Simulation summary

r²SCAN ΔSCF on r²SCAN+rVV10 geometries run on pristine Co(0001), surface Co atom (bonded to H and 9 Co; level with the adsorbate-free surface's top heavy atom; one of 2 alike) beside the adsorbed product of the step NMe2* → MeN=CH2* + H* (earlier: NMe2 is adsorbed alone), coverage 1.19 × 10¹⁴ cm⁻² (remark: its lab check passed, but had no case like this; the product may have lower forms; about the mean of a spin-split line) finished: ΔE_B(Co 2p3/2) relative to the substrate line = -0.02 eV, initial-state contribution to the Co 2p3/2 core-level shift relative to the substrate peak = -0.03 eV, final-state contribution to the Co 2p3/2 core-level shift relative to the substrate peak = 0.01 eV